crystal, space group, method, result
Y3Pd4Zn2, "C2/m, monoclinic", DFT (r2SCAN), mean atoms-in-molecules (AIM) charge on Y 1.74 e; mean atoms-in-molecules (AIM) charge on Pd -1.24 e; mean atoms-in-molecules (AIM) charge on Zn -0.12 e
FeOF, "Pmc21, orthorhombic", DFT (r2SCAN), Curie–Weiss temperature -1440 K
Na3MgIn3Br8, "R-3m, rhombohedral", r2SCAN+rVV10, mean atoms-in-molecules (AIM) charge on Na 0.87 e; mean atoms-in-molecules (AIM) charge on Mg 1.72 e; mean atoms-in-molecules (AIM) charge on In 0.73 e; mean atoms-in-molecules (AIM) charge on Br -0.81 e
LaCoRhGe2, "I-4m2, tetragonal", DFT (r2SCAN), electron occupation of the 4d subshell per rhodium atom 8.4; barycentre of the filled part of the Rh 4d band referenced to the Fermi energy -2.86 eV; electron occupation of the 4s subshell per germanium atom 1.4; barycentre of the filled part of the Ge 4s band referenced to the Fermi energy -9.15 eV; electron occupation of the 4p subshell per germanium atom 2.9; barycentre of the filled part of the Ge 4p band referenced to the Fermi energy -3.28 eV
Ag2TeSe2, "C2/m, monoclinic", r2SCAN+rVV10, Re(ε) at 633 nm 10; ε2 at 633 nm 19
VMo7, "R-3m, rhombohedral", DFT (r2SCAN), CIELAB lightness 81; a* 1; CIELAB yellow-blue coordinate b* 1; chroma C* 1
Ca2PdSi3, P6/mmm, DFT (r2SCAN), unscreened Drude ħω_p 3.33 eV; minimum Drude plasma frequency over polarization directions 3.00 eV; lowest bulk plasmon energy 1.30 eV; transparency window width above the plasmon energy 0.00 eV; total solar absorptance of an opaque surface 55 %; fraction of daylight transmitted by a 10-nm-thick film 33 %
K2Li3FeO4, "P21/c, monoclinic", r2SCAN+U, shear modulus μ 37.2 GPa; Young's modulus E 93.2 GPa; Poisson's coefficient ν 0.25; ρ 2.93 g/cc; bulk modulus 62.4 GPa; AU 0.20